{"formula": "CoTe₂", "sg": "C2/m", "xc": "HSE", "density of states within about 0.2 eV of the Fermi level [states/eV per atom]": 0.239}
{"formula": "AuPtCa₂", "sg": "Amm2", "case": "(0 1 0) surface plane, t_film = 7.8 Å", "xc": "GGA-PBEsol", "surface energy [J/m²]": 0.94}
{"formula": "WNb", "sg": "P4/nmm", "xc": "HSE", "remark": "doubtful: it includes the strain energy of another functional's geometry", "formation energy [eV per atom]": -0.04}
{"formula": "Pd₆Pt₂Nb", "sg": "C2/m", "xc": "PET-OMAD-S (machine-learned potential)", "bulk modulus [GPa]": 211}
{"formula": "Pt₂TiSe₃Te₃", "sg": "P3m1", "case": "Cl on the Te site (Cl_{Te}) (site 3 of 3), site fraction 1/12", "xc": "r2SCAN+D3(BJ)", "substitution energy [eV]": -0.07}
{"formula": "In₆IrSe₂S", "sg": "P1", "case": "Te on the Se site (Te_{Se}) (5-fold site), site fraction 1/6", "xc": "SG4", "density of states within about 0.4 eV of the Fermi level [states/eV per atom]": 0.218}
{"formula": "CrZr₂LaN₄", "sg": "P2₁/m", "case": "neutral La on the Zr site (La_{Zr}), cell size N_atoms = 32", "xc": "r²SCAN", "mean outward shift of the defect site's first shell of neighbours [Å]": 0.166, "largest shift of a host atom [Å]": 0.224}
{"formula": "ZnLiPO₄", "sg": "I4̄", "xc": "MACE-MPA-0 (machine-learned potential)", "elastic constant C44 [GPa]": 41.88, "Poisson's ratio (Hill average)": 0.295, "longitudinal speed of sound in a polycrystal [km/s]": 5.659, "transverse speed of sound in a polycrystal [km/s]": 3.050, "elastic Debye temperature [K]": 437.4}
{"formula": "Pu2Ni2In", "sg": "P4/mbm", "xc": "HSEsol", "remark": "not the ground state", "calculated band gap [eV]": 0.00}
{"formula": "PdPt₃W₂", "sg": "Pmm2", "case": "neutral O at an interstitial site (Oᵢ), 36-atom supercell, referenced to the pure elements", "xc": "r²SCAN", "formation energy [eV]": 0.99}
{"formula": "AlSc₂N", "sg": "P6₃/mmc", "case": "Zn on the Al site (Zn_{Al}), site fraction 1/8", "xc": "r2SCAN+SOC", "substitution energy [eV]": 0.56}
{"formula": "Mg6Ti11BiO30", "sg": "P1", "xc": "optB86b-vdW", "largest spin moment on one atom [μB]": 0.163}
{"formula": "Al₂GeS", "sg": "I4̄2d", "xc": "rSCAN", "remark": "doubtful: it includes the strain energy of another functional's geometry", "formation energy [eV per atom]": -0.52}
{"formula": "Sr2LaAg6", "sg": "P6/mmm", "xc": "SevenNet-0 (machine-learned potential)", "formation energy [eV per atom]": -0.30}
{"formula": "AuMgBa", "sg": "P6̄2m", "case": "(101̄0) surface plane, t_film = 14.0 Å", "xc": "r²SCAN", "surface energy [J/m²]": 0.60}
{"formula": "ordered Ga₀.₂₅Al₀.₇₅P₀.₇₅As₀.₂₅", "sg": "Pm", "case": "neutral Al on the P site (Al_{P}) (next to 3 Al and 1 Ga), cell size N_atoms = 32", "xc": "AK13", "remark": "doubtful", "net spin moment of the cell [μB]": 1.999}